- AlScN2 (No. 8), +3% uniaxial strain along [001]: r2SCAN (remark: doubtful) orientationally averaged effective hole mass (harmonic average) 2.651 m₀
- SnGe6Pb (No. 156), +0.75% biaxial strain in the (0001) plane: LDA unit cell dimension a 4.174 Å, length of lattice vector c 13.68 Å, mass density 6.128 g cm⁻³, average nearest-neighbor distance 2.514 Å, shortest Sn–neighbor distance in the first coordination shell 2.584 Å, longest Sn bond length in the first coordination shell 2.644 Å
- FeCsBO3 (No. 19): r2SCAN largest atomic spin magnetic moment 3.620 μB
- NbTaAg2O6 (No. 146): MACE-MPA-0 (machine-learned potential) elastic tensor component C44 29.65 GPa, polycrystalline Poisson's ratio ν (Hill average) 0.357, polycrystalline longitudinal sound velocity 4.787 km/s, transverse sound velocity vt of the polycrystalline aggregate 2.259 km/s, ΘD (elastic) 324.5 K